Computed values

Calculations on Sn2SiS4 in Cm with hybrid DFT (HSE06) yield a mean atomic volume of 30.8 Å³/atom. With DFT-PBEsol, we obtain for Hg8S6TeSe in Pm a mean atomic volume of 27.0 Å³/atom. With HSEsol, we obtain for Zr3Fe4In in C2/m a mean atomic volume of 14.9 Å³/atom. With PET-OMat-S (machine-learned potential), we obtain for Hf2Zr5TiC4N4 in C2/m a mean atomic volume of 12.2 Å³/atom.